Calculated properties

a single Cu adatom on Ta(100); PBEsol (remark: the same calculation in r2SCAN+rVV10 missed its lab check on metal adatoms); Eb of the adatom relative to the free atom (negative = bound) -3.992 eV